DFT results

diamond (carbon), interstitial nitrogen, each chemical potential set to the energy per atom of the pure element by rev-vdW-DF2 with HSE06 band edges (remark: a lower state may be missing; not checked against measurements) -> formation energy with Fermi level in mid gap 9.77 eV, most stable charge with Fermi level in mid gap 0.00 e
Al(CH<sub>2</sub>CHCH<sub>2</sub>)Cl<sub>2</sub> on the mixed aluminum/rhodium-terminated RhAl (110) surface by r2SCAN+rVV10//rev-vdW-DF2 (remark: the same calculation in rev-vdW-DF2 missed its lab check on binding energies) -> harmonic free energy of adsorption at 10 Pa (200 °C) -1.38 eV, harmonic free energy of adsorption at 10 Pa (300 °C) -1.08 eV, harmonic free energy of adsorption at 10 Pa (400 °C) -0.78 eV